DFT results

Crystal	Space group	Theory	Atomic volume [Å³ per atom]
GaNi5P2	Immm	r2SCAN	11.8